* otherwise clean Ge(001)-(2×1) surface, reaction PHC(CH3)3* → PC(CH3)3* + H* (decomposition of an adsorbed fragment; the group's H moves to a surface Ge atom that is bonded to its site, and its P atom bonds to a surface Ge atom that is bonded to its site) at neighbouring atoms of two dimers in one row (Ge-PHC(CH3)3 and Ge-H), in-plane supercell area 2.56 nm²: rev-vdW-DF2//r2SCAN+rVV10 (remark: not checked against measurements) reaction energy 0.17 eV, reaction energy (to the product, at the best site found) 0.22 eV
* the reaction SiH2I2* → SiHI2* + H* on Si-terminated CoSi2(111) precovered with 5.4 Co per nm², 1.12 nm² cell: RPBE//rev-vdW-DF2 (remark: not checked against measurements; an adsorbed state may be short-lived; it may split as it lands) reaction energy (each species adsorbed separately) -0.64 eV